Computed values

1. trigonal CaCu2Ge2Sc in P-3m1, #164: PBEsol K0 79 GPa
2. NbNi in P4/nmm: MACE-MPA-0 (machine-learned potential) K0 148 GPa
3. rhombohedral CaN8Na3Ta4 in R-3m, #166: PET-MAD-S 1.6 (machine-learned potential) K0 165 GPa
4. monoclinic MgO6V2 in C2/m, #12: PET-OMAD-S (machine-learned potential) K0 41 GPa
5. orthorhombic InPbPd in Ima2, #46: MACE-MPA-0 (machine-learned potential) K0 63 GPa
6. orthorhombic Ag4CuLiMg2Sc8 in Imm2, #44: PET-OMat-S (machine-learned potential) K0 64 GPa
7. tetragonal NbPd12Sb2Zr in I4/mmm, #139: PET-MAD-S 1.6 (machine-learned potential) K0 142 GPa
8. MgHg2STe2 in P1: r²SCAN K0 43 GPa
9. Pd3CuIn2 in P4/mmm: PET-OMat-S (machine-learned potential) K0 124 GPa
10. rhombohedral AuBa2ClO2 in R-3m, #166: r²SCAN K0 46 GPa
11. Co5Al in P-62m: r²SCAN (remark: doubtful) K0 201 GPa
12. tetragonal Br2Cl4Cs2Ru in I4/mmm, #139: MACE-MPA-0 (machine-learned potential) K0 8 GPa
13. trigonal BaLi2Sb2Sr in P-3m1, #164: PET-MAD-S 1.6+D3(BJ) (machine-learned potential) K0 34 GPa
14. monoclinic Al2GeMgO6 in C2/c, #15: MACE-MPA-0 (machine-learned potential) K0 99 GPa
15. tetragonal Ba2H2Se in I4/mmm, #139: r²SCAN K0 36 GPa
16. tetragonal AlAu3Pd4 in I4/mmm, #139: PET-OMat-S (machine-learned potential) K0 150 GPa
17. trigonal AlAs3Ga5N3 in P31m, #157: PET-OMAD-S (machine-learned potential) K0 95 GPa
18. La2Pt8NiPd in P-6m2: HSE06 K0 184 GPa
19. trigonal Ge8Si7Sn in P3m1, #156: SevenNet-0 (machine-learned potential) K0 73 GPa
20. tetragonal Nb3Sn8Ta in P422, #89: PET-OMat-S (machine-learned potential) K0 87 GPa
21. trigonal GaO3Si in P-31m, #162: MACE-MPA-0+D3(BJ) (machine-learned potential) K0 145 GPa
22. tetragonal AlGeSc in P4/nmm, #129: PBEsol K0 91 GPa
23. orthorhombic O5PbTi2 in Pmmn, #59: PBEsol K0 54 GPa
24. orthorhombic BaPt2SrTe2 in Imm2, #44: SOGGA K0 68 GPa